Computed values

We ran HSE06 ΔSCF on r2SCAN+rVV10 geometries on a surface Zn atom (bonded to 3 O, and to O of the adsorbate; 1.6 Å below the adsorbate-free surface's top heavy atom) beside intact adsorbed H2O on bare a-InGaZnO4 (0.86 nm⁻² coverage) (remark: its lab check passed, but had no case like this; one small patch, and a learned potential made the glass; its calibration, in a metal, may not carry over; at best metastable, as a reacted form is lower) and found that its core-level Zn 2p3/2 binding energy (from the vacuum level of the adsorbate-free surface, calibrated to one measured line) is 1027.75 eV.